{"compound": "monoclinic TiLuO3Cl", "space_group": "C2/m, monoclinic", "system": "under biaxial strain of +1.6% in the (010) plane, other dimensions fixed", "method": "PBE", "average nearest-neighbour interatomic distance [Å]": 2.092, "distance from lutetium to the closest atom in its first coordination shell [Å]": 2.143, "distance from lutetium to the furthest atom in its first coordination sphere [Å]": 2.435}